Calculated properties

With PBEsol, we obtain for BaLaFeTaO6 (I-4) (uniaxial [100] strain of -2.4%, laterally clamped) a total magnetic moment per atom of 0.40 Bohr magnetons per atom.